With r²SCAN+rVV10, we obtain for ReMoS₄ (#6) a DOS near E_F (about ±0.2 eV) of 0.448 states/eV per atom. Calculations on a (110)-oriented surface of gupeiite (triiron silicide) (5.9 Å film) with DFT-PBEsol yield a DOS near E_F (about ±0.2 eV) of 0.985 states/eV per atom, a spin polarisation near the Fermi level of -40.04 % and a maximum local spin moment of 2.600 μ_B. With DFT (LDA), we obtain for a (0001) surface slab of Ru (elemental ruthenium) (about 13 Å thick) a DOS near E_F (about ±0.2 eV) of 0.969 states/eV per atom. With DFT-PBE, we obtain for a ZrHfCN(112̄0) slab (#156) (6.4 Å film) a DOS near E_F (about ±0.2 eV) of 0.521 states/eV per atom. With revPBE, we obtain for the (111) surface of L12 Fe3Pd (Pm-3m) (4.3 Å film) a DOS near E_F (about ±0.2 eV) of 1.328 states/eV per atom, a spin polarisation near the Fermi level of -77.23 % and a maximum local spin moment of 2.892 μ_B. Calculations on NbTaVC₃ (#44) with DFT-PBEsol yield a DOS near E_F (about ±0.2 eV) of 0.437 states/eV per atom. Calculations on AgAu₃ (#12) with DFT-PBEsol yield a DOS near E_F (about ±0.2 eV) of 0.255 states/eV per atom and an average Fermi velocity of 11.92 10⁵ m/s. Calculations on a (110) film of TaC (about 10 Å thick) with DFT-PBE yield a DOS near E_F (about ±0.2 eV) of 0.379 states/eV per atom. With r²SCAN+SOC, we obtain for an In₂Au₄Rb(101) slab (#140) (6.0 Å film) a DOS near E_F (about ±0.2 eV) of 0.343 states/eV per atom. With DFT-PBEsol, we obtain for the (001) surface of IrO2 (Pa-3) (9.7 Å film) a DOS near E_F (about ±0.2 eV) of 0.747 states/eV per atom. With DFT-PBE, we obtain for a (001) surface slab of LaC₂ (lanthanum carbide) (about 13 Å thick) a DOS near E_F (about ±0.2 eV) of 0.332 states/eV per atom. With DFT-PBEsol, we obtain for Heusler MnNi2Sn (Fm-3m) a DOS near E_F (about ±0.2 eV) of 0.660 states/eV per atom, an average Fermi velocity of 4.401 10⁵ m/s, a spin polarisation near the Fermi level of -27.68 % and a maximum local spin moment of 3.411 μ_B.